{"compound": "Cu₈Mg", "space_group": "No. 139", "method": "PET-OMAD-S (machine-learned potential)", "Hill shear modulus [GPa]": 50.09, "polycrystalline Young's modulus (Hill) [GPa]": 133.2, "elastic constant C11 [GPa]": 217.1, "elastic constant C12 [GPa]": 59.22, "elastic constant C13 [GPa]": 113.1, "elastic constant C33 [GPa]": 165.6}
{"compound": "HfPSbZr", "space_group": "No. 187", "method": "PET-MAD-S 1.6 (machine-learned potential)", "Hill shear modulus [GPa]": 70.08, "polycrystalline Young's modulus (Hill) [GPa]": 175.6, "elastic constant C11 [GPa]": 180.7, "elastic constant C12 [GPa]": 71.73, "elastic constant C13 [GPa]": 93.72, "elastic constant C33 [GPa]": 189.0}
{"compound": "S₂SeSn₇Te₄", "space_group": "No. 160", "method": "SevenNet-l3i5 (machine-learned potential)", "Hill shear modulus [GPa]": 10.85, "polycrystalline Young's modulus (Hill) [GPa]": 29.39, "elastic constant C11 [GPa]": 64.46, "elastic constant C12 [GPa]": 25.67, "elastic constant C13 [GPa]": 25.74, "elastic constant C33 [GPa]": 35.00}
{"compound": "CoFe₂Pd₃", "space_group": "No. 10", "method": "EAM (force field)", "Hill shear modulus [GPa]": 57.61, "polycrystalline Young's modulus (Hill) [GPa]": 156.4, "Poisson's ratio (Voigt–Reuss–Hill average)": 0.357, "longitudinal acoustic velocity (polycrystalline average) [km/s]": 5.042, "S-wave velocity of the polycrystalline material [km/s]": 2.375, "Debye characteristic temperature from elastic data [K]": 336.1}
{"compound": "Hg2SiSe4", "space_group": "I-42m", "system": "on the lattice of Hg2SiS4", "method": "MACE-MPA-0 (machine-learned potential)", "Hill shear modulus [GPa]": 8.26, "polycrystalline Young's modulus (Hill) [GPa]": 23.55, "elastic constant C11 [GPa]": 69.24, "elastic constant C12 [GPa]": 43.82, "elastic constant C13 [GPa]": 51.52, "elastic constant C33 [GPa]": 51.72}
{"compound": "Al₄RhRu₂", "space_group": "No. 166", "method": "PET-OMat-S (machine-learned potential)", "Hill shear modulus [GPa]": 47.78, "polycrystalline Young's modulus (Hill) [GPa]": 130.3, "elastic constant C11 [GPa]": 263.5, "elastic constant C12 [GPa]": 117.7, "elastic constant C13 [GPa]": 102.5, "elastic constant C33 [GPa]": 258.0}
{"compound": "AlNO₈Sc₄Si", "space_group": "No. 14", "method": "MACE-MPA-0 (machine-learned potential)", "Hill shear modulus [GPa]": 66.08, "polycrystalline Young's modulus (Hill) [GPa]": 171.9, "Poisson's ratio (Voigt–Reuss–Hill average)": 0.301, "longitudinal acoustic velocity (polycrystalline average) [km/s]": 8.082, "S-wave velocity of the polycrystalline material [km/s]": 4.313, "Debye characteristic temperature from elastic data [K]": 631.1}
{"compound": "H₂HfSe", "space_group": "No. 160", "method": "r²SCAN", "Hill shear modulus [GPa]": 75.78, "polycrystalline Young's modulus (Hill) [GPa]": 186.0, "elastic constant C11 [GPa]": 242.9, "elastic constant C12 [GPa]": 71.20, "elastic constant C13 [GPa]": 39.09}
{"compound": "Ga₄In₃P₃Sb₄", "space_group": "No. 160", "method": "PET-MAD-S 1.6 (machine-learned potential)", "Hill shear modulus [GPa]": 28.26, "polycrystalline Young's modulus (Hill) [GPa]": 71.91, "elastic constant C11 [GPa]": 89.49, "elastic constant C12 [GPa]": 32.34, "elastic constant C13 [GPa]": 29.50, "elastic constant C33 [GPa]": 113.7}
{"compound": "Pt4Ni3PdAu4Al4", "space_group": "I4mm", "method": "PET-OMat-S (machine-learned potential)", "Hill shear modulus [GPa]": 46.23, "polycrystalline Young's modulus (Hill) [GPa]": 126.7, "elastic constant C11 [GPa]": 225.4, "elastic constant C12 [GPa]": 115.5, "elastic constant C13 [GPa]": 147.2, "elastic constant C33 [GPa]": 192.3}
{"compound": "C₂GaInLa₂O₂", "space_group": "No. 156", "method": "SevenNet-0+D3(BJ) (machine-learned potential)", "Hill shear modulus [GPa]": 38.63, "polycrystalline Young's modulus (Hill) [GPa]": 104.6, "elastic constant C11 [GPa]": 181.0, "elastic constant C12 [GPa]": 97.01, "elastic constant C13 [GPa]": 90.88, "elastic constant C33 [GPa]": 156.7}
{"compound": "YSc2In2N5", "space_group": "I4/mmm", "method": "PET-OMat-S (machine-learned potential)", "Hill shear modulus [GPa]": 107.6, "polycrystalline Young's modulus (Hill) [GPa]": 264.8, "elastic constant C11 [GPa]": 329.4, "elastic constant C12 [GPa]": 60.59, "elastic constant C13 [GPa]": 104.2, "elastic constant C33 [GPa]": 277.8}
{"compound": "Cd₄MgS₃Se₂", "space_group": "No. 160", "method": "GGA-PBEsol", "Hill shear modulus [GPa]": 16.65, "polycrystalline Young's modulus (Hill) [GPa]": 45.45, "elastic constant C11 [GPa]": 83.64, "elastic constant C12 [GPa]": 44.76, "elastic constant C13 [GPa]": 39.75}
{"compound": "SSn₅Te₄", "space_group": "No. 166", "method": "MACE-MPA-0 (machine-learned potential)", "Hill shear modulus [GPa]": 20.28, "polycrystalline Young's modulus (Hill) [GPa]": 52.13, "elastic constant C11 [GPa]": 66.43, "elastic constant C12 [GPa]": 24.82, "elastic constant C13 [GPa]": 31.80, "elastic constant C33 [GPa]": 54.59}
{"compound": "CaCrMnP2", "space_group": "I-4m2", "method": "PET-OMat-S (machine-learned potential)", "Hill shear modulus [GPa]": 53.34, "polycrystalline Young's modulus (Hill) [GPa]": 121.1, "elastic constant C11 [GPa]": 163.2, "elastic constant C12 [GPa]": 54.37, "elastic constant C13 [GPa]": 31.72, "elastic constant C33 [GPa]": 45.11}
{"compound": "GeLi₃", "space_group": "No. 225", "method": "MACE-MPA-0 (machine-learned potential)", "Hill shear modulus [GPa]": 20.57, "polycrystalline Young's modulus (Hill) [GPa]": 49.67, "elastic constant C11 [GPa]": 36.93, "elastic constant C12 [GPa]": 23.99, "elastic constant C44 [GPa]": 42.31, "Poisson's ratio (Voigt–Reuss–Hill average)": 0.207}
{"compound": "BaGe₂Se₄Sr", "space_group": "No. 10", "system": "with the lattice vectors of BaSrSn₂Se₄", "method": "GGA-PBEsol", "Hill shear modulus [GPa]": 24.27, "polycrystalline Young's modulus (Hill) [GPa]": 58.74, "Poisson's ratio (Voigt–Reuss–Hill average)": 0.210, "longitudinal acoustic velocity (polycrystalline average) [km/s]": 3.718, "S-wave velocity of the polycrystalline material [km/s]": 2.252}
{"compound": "SiCl4", "space_group": "I-43m", "method": "PET-OMat-S+D3(BJ) (machine-learned potential)", "Hill shear modulus [GPa]": 2.89, "polycrystalline Young's modulus (Hill) [GPa]": 7.04, "elastic constant C11 [GPa]": 5.90, "elastic constant C12 [GPa]": 3.25, "elastic constant C44 [GPa]": 4.84, "Poisson's ratio (Voigt–Reuss–Hill average)": 0.216}
{"compound": "Li₂MgSiTe₄", "space_group": "No. 121", "method": "vdW-DF-cx", "Hill shear modulus [GPa]": 11.25, "polycrystalline Young's modulus (Hill) [GPa]": 29.98, "elastic constant C11 [GPa]": 39.81, "elastic constant C12 [GPa]": 25.60, "elastic constant C13 [GPa]": 24.57}
{"compound": "Pb₃SeSnTe₃", "space_group": "No. 160", "method": "MACE-MPA-0 (machine-learned potential)", "Hill shear modulus [GPa]": 18.34, "polycrystalline Young's modulus (Hill) [GPa]": 47.00, "elastic constant C11 [GPa]": 61.86, "elastic constant C12 [GPa]": 21.89, "elastic constant C13 [GPa]": 26.80, "elastic constant C33 [GPa]": 48.91}
{"compound": "Ba2HfS4", "space_group": "Pbam", "method": "PET-OMAD-S (machine-learned potential)", "Hill shear modulus [GPa]": 25.57, "polycrystalline Young's modulus (Hill) [GPa]": 65.82, "Poisson's ratio (Voigt–Reuss–Hill average)": 0.287, "longitudinal acoustic velocity (polycrystalline average) [km/s]": 4.067, "S-wave velocity of the polycrystalline material [km/s]": 2.224, "Debye characteristic temperature from elastic data [K]": 247.1}
{"compound": "AlCuW", "space_group": "No. 74", "method": "GGA-PBEsol", "Hill shear modulus [GPa]": 132.4, "polycrystalline Young's modulus (Hill) [GPa]": 330.3, "Poisson's ratio (Voigt–Reuss–Hill average)": 0.247, "longitudinal acoustic velocity (polycrystalline average) [km/s]": 5.861, "S-wave velocity of the polycrystalline material [km/s]": 3.395, "Debye characteristic temperature from elastic data [K]": 474.4}
{"compound": "Mn₄TiV₃", "space_group": "No. 12", "method": "PET-OMat-S (machine-learned potential)", "Hill shear modulus [GPa]": 95.91, "polycrystalline Young's modulus (Hill) [GPa]": 249.1, "highest Gamma-point phonon wavenumber of the calculated cell [1/cm]": 332.4, "energy relative to the Pmmm ordering [meV per atom]": -0.068, "Poisson's ratio (Voigt–Reuss–Hill average)": 0.299, "longitudinal acoustic velocity (polycrystalline average) [km/s]": 6.829}
{"compound": "As₃In₄N", "space_group": "No. 156", "method": "PET-OMat-S (machine-learned potential)", "Hill shear modulus [GPa]": 23.80, "polycrystalline Young's modulus (Hill) [GPa]": 62.35, "elastic constant C11 [GPa]": 83.26, "elastic constant C12 [GPa]": 40.41, "elastic constant C13 [GPa]": 33.81, "elastic constant C33 [GPa]": 110.8}